First-principles data

bare (111) face of platinum, reaction [C4H9S]* + MoO2Cl2 → Cl* + [C4H9S]MoO2Cl at a full inhibitor layer of butanethiol (bound by BuSH → C4H9S* + ½ H2; 5.4 per nm²), 1.67 nm² periodic slab model by rev-vdW-DF2//r2SCAN+rVV10 (remark: not checked against measurements) => reaction energy (from the separated reactants to the separated products) 1.01 eV
the gas-phase dissociative electron attachment e⁻ + GeHBr → GeH⁻ + Br by CCSD(T)//ωB97X-D3(BJ) (remark: not checked against measurements) => thermochemical threshold energy at 0 K 2.24 eV
(010) surface of YF₃, ligand transfer F* + SiCl4 → Cl* + SiFCl3, which hands Cl to a top Y atom (originally bonded to 8 F), in-plane supercell area: 1.66 nm2 by ωB97M-V//r2SCAN+rVV10 (remark: not checked against measurements) => adsorption energy before reaction (negative if bound) -0.55 eV, reaction energy (from the separated reactants to the separated products) -0.44 eV, reaction energy (from the separated reactants to the adsorbed products, before desorption) -1.01 eV, desorption energy of the gaseous product 0.57 eV
biaxially strained H-covered Si(001)-(2×1), ε = +3.0%, neutral Sb atom on Si's site, 2.51 nm² simulation cell by r2SCAN+rVV10 (remark: this method missed its lab check) => segregation energy from the ninth atomic layer to the top atomic layer (negative if favourable) 0.29 eV, segregation energy from the ninth atomic layer to the second atomic layer (negative if favourable) -0.11 eV, segregation energy from the ninth atomic layer to the third atomic layer (between the dimer rows) (negative if favourable) -0.14 eV, segregation energy from the ninth atomic layer to the third atomic layer (under a dimer row) (negative if favourable) 0.09 eV, segregation energy from the ninth atomic layer to the fourth atomic layer (between the dimer rows) (negative if favourable) -0.12 eV, segregation energy from the ninth atomic layer to the fourth atomic layer (under a dimer row) (negative if favourable) 0.09 eV
Σ15 (5-12)[11-2] symmetric tilt grain boundary in bcc Fe by r²SCAN (remark: not checked against measurements; r2SCAN probably overstates its magnetism) => work of separation 3.77 J/m²
Nb₃Be₂ (P4/mbm, #127), r2SCAN-optimized geometry by GGA-PBEsol => product ρλ of resistivity and mean free path (constant mean free path, along a) 10.8 ×10⁻¹⁶ Ω m², product ρλ of resistivity and mean free path (constant mean free path, along c) 7.49 ×10⁻¹⁶ Ω m², product ρλ of resistivity and mean free path (constant mean free path, from the conductivity's mean over directions) 9.40 ×10⁻¹⁶ Ω m²
the reaction COH* → CO* + H* on Ni/Si-terminated NiSi(010) (axes b < a < c) by RPBE//rev-vdW-DF2 (remark: not checked against measurements) => reaction energy (each species adsorbed separately) -0.83 eV
vanadium(III) nitride (VN) (P6̄m2, #187), vacancy-assisted W migration, V-site substitutional–vacancy pair, vacancy also on the V site by HSE06 on r2SCAN geometries (remark: not checked against measurements; a hybrid on so coarse a k-mesh is unreliable in a metal; activation energies built on it missed their lab check) => migration barrier (along [001]) 3.93 eV, top of the highest hop in which the guest moves (above the lowest guest-vacancy pair) 3.93 eV
gaseous TiF4(NH3)⁺, doublet, in loosely held pieces, cation of: amminetetrafluorotitanium by ωB97X-D3(BJ) => zero-point energy 1.196 eV
amorphous InGaZnO4 with 6.9 OH per nm², reaction O-H* + InCl3 → O-InCl2* + HCl (first ligand exchange), 1.16 nm² cell by HSE06-D3(BJ)//r2SCAN+rVV10 (remark: one patch of a glass that a learned potential made) => lowest unoccupied level of the slab (after the step, with any gaseous product gone, relative to vacuum) -4.37 eV
H-covered Si(001)-2×1 with unrebonded SB steps, reaction SiHCl(g) + H* → SiH2Cl* (insertion in a surface bond) at a surface Si atom at a step's edge, 4.73 nm² cell by ωB97M-V//r2SCAN+rVV10 (remark: not checked against measurements) => adsorption energy before reaction (negative if bound) -0.63 eV, reaction energy (from the separated reactants to the product) -2.17 eV
initially unpassivated nickel (111) surface with hydrogen adsorbed to an areal density of 14.4 atoms/nm², removal of one surface atom as Ni(g), in-plane supercell area: 0.62 nm2 by RPBE//r2SCAN+rVV10 (remark: not checked against measurements; an upper bound; its electronic state is in doubt) => removal energy (at the easiest site found, with any ligands taken from the surface) 4.96 eV
β-Si₃N₄(0001) terminated with 6.0 NH₂ and 6.0 NH groups per nm², reaction N-TaCl4* + NH3 → N-TaCl3(NH2)* + HCl (co-reactant's ligand exchange; following N-H* + TaCl5 → N-TaCl4* + HCl; the grafted Ta is bonded to one N of the surface; one surface proton has also moved), 1.50 nm² simulation cell by HSE06-D3(BJ)//r2SCAN+rVV10 (remark: r2SCAN+rVV10 missed its lab check on barriers; other bonds change too; the saddle may be that of another motion) => overall barrier (largest rise from any state to a later one, desorption included) 1.82 eV
an O vacancy near the interface of amorphous HfO2 on amorphous In3GaZn2O8, 2.1 Å into the amorphous HfO2 from interface 2, at a site bonded to 4 Hf by TASK (remark: one site in one model; shallow levels aren't counted; a lower structure may be missing) => stable charge across the gap of amorphous In3GaZn2O8 2 e
adsorbed CH₂OH on Sc–Si-terminated ScSi(010) (lattice constants ordered c < a < b) by r2SCAN+rVV10//rev-vdW-DF2 (remark: the same calculation in rev-vdW-DF2 missed its lab check) => formation energy (against CH4(g), H2O(g) and H2(g)) 0.62 eV
gaseous W(OMe)3⁻, triplet, anion of: trimethoxotungsten by PBE0-D3(BJ)//ωB97X-D3(BJ) => electronic energy of the singlet relative to the triplet 0.51 eV